Computed values

At the r2SCAN meta-GGA level, MnVAsSb [P3m1] shows a net moment of 1.12 μB per atom.
According to DFT (PBE), cubic RuCoNi2 [F-43m] has a density of states within about 0.2 eV of the Fermi level of 1.497 states/eV per atom, a mean Fermi velocity of 1.729 10⁵ m/s, a spin polarisation near the Fermi level of 6.29 % and a largest spin moment on one atom of 1.708 μB.